Calculated properties

Task: estimate the r²SCAN+rVV10 result for a surface Si atom (bonded to 3 N, and to F of the adsorbate; 2.4 Å below the adsorbate-free surface's top heavy atom) beside reacted NF3 (split into N2 (with N from the slab, with no bond to the surface), 2 × F (on Si) and HF (with H from the slab, with no bond to the surface)) on a-Si₃N₄ surface at coverages of 4.3 nm⁻² for NH₂ and 4.3 nm⁻² for NH (coverage 0.86 per nm²) (remark: one small patch, and a learned potential made the glass; the surface is metastable, as it has a lower form; other products may be lower).
Answer: shortest bond length Si-N 1.68 Å, longest bond length Si-N 1.70 Å and bond length Si-F (to the adsorbate) 1.61 Å